{"compound": "PdPtGaAl (010)", "space_group": "P2₁", "method": "DFT (r2SCAN)", "surface energy σ [J m⁻²]": 1.38}
{"compound": "ordered Sn₀.₁Si₀.₉ (301)", "space_group": "I4̄", "method": "DFT (r2SCAN)", "remark": "may be polar", "surface energy σ [J m⁻²]": 1.46}
{"compound": "LiCuSc2Se4", "space_group": "Pm", "system": "(001) surface, another cut", "method": "r2SCAN+rVV10", "remark": "may be polar", "surface energy σ [J m⁻²]": 0.54}
{"compound": "CuVMoO₆ (111)", "space_group": "P1̄", "method": "r2SCAN+U+rVV10", "surface energy σ [J m⁻²]": 0.75}
{"compound": "BaPd₄AlSi₂ (103)", "space_group": "P4/mmm", "method": "DFT (r2SCAN)", "surface energy σ [J m⁻²]": 0.96}
{"compound": "RbSiF₅ (101̄)", "space_group": "C2", "method": "r2SCAN+rVV10", "surface energy σ [J m⁻²]": 0.14}
{"compound": "Be2GaVN4", "space_group": "I-42m", "system": "(112) surface", "method": "DFT (r2SCAN)", "remark": "may be polar", "surface energy σ [J m⁻²]": 2.89}
{"compound": "cubic Pt₃Al (211)", "method": "DFT (r2SCAN)", "surface energy σ [J m⁻²]": 2.02}